Task: estimate the rev-vdW-DF2 result for the reaction Si2H6* → 2 SiH3* on Ni-terminated δ-Ni2Si(100) (axes b < a < c) (remark: an earlier saddle may be higher; it probably has a faster way to split).
Answer: Si–Si distance at the transition state (breaking bond) 3.29 Å, magnitude of the TS imaginary frequency with the slab atoms held fixed 172 1/cm, Bader charge on the adsorbate in the transition state (net) 0.15 e and zero-point energy correction to the forward activation energy 0.04 eV

Task: estimate the rev-vdW-DF2 result for the reaction Si2H6* → 2 SiH3* on Si-terminated NiSi2(111) (remark: a lower path, on which other bonds change too, may exist).
Answer: Si–Si distance at the transition state (breaking bond) 2.61 Å, magnitude of the TS imaginary frequency with the slab atoms held fixed 171 1/cm, Bader charge on the adsorbate in the transition state (net) 0.04 e and zero-point energy correction to the forward activation energy -0.05 eV

Task: estimate the rev-vdW-DF2 result for the reaction SiH3SiH2* → SiH3* + SiH2* on Si-terminated Mo5Si3(110).
Answer: Si–Si distance at the transition state (breaking bond) 3.86 Å, magnitude of the TS imaginary frequency with the slab atoms held fixed 101 1/cm, Bader charge on the adsorbate in the transition state (net) -0.40 e and zero-point energy correction to the forward activation energy -0.03 eV

Q: What does rev-vdW-DF2 give for the reaction SiH2SiH2* → 2 SiH2* on Si-terminated Mo3Si(110) (remark: a lower path, on which other bonds change too, may exist)?
A: The Si–Si distance at the transition state (breaking bond) is 3.57 Å, the magnitude of the TS imaginary frequency with the slab atoms held fixed is 121 1/cm, the Bader charge on the adsorbate in the transition state (net) is -0.41 e and the zero-point energy correction to the forward activation energy is 0.00 eV.